DFT-HSE06 gives Zr2NiAs4 in P-4m2 a density of states N(E) averaged over approximately EF ± 0.2 eV of 0.266 states/eV per atom, a G_VRH of 65.98 GPa, a Hill Young's modulus EH of 170.1 GPa, an elastic modulus C11 of 214.5 GPa, an elastic modulus C12 of 88.12 GPa and an elastic modulus C13 of 106.5 GPa.
DFT-HSE06 gives MgNb2Ni3 in P4/mmm (+1.6% biaxial strain in the (001) plane, other dimensions held) a density of states N(E) averaged over approximately EF ± 0.2 eV of 0.514 states/eV per atom, a strain energy Es of 7.801 meV per atom and a mean in-plane stress σ∥ (positive = tensile) of 5.447 GPa.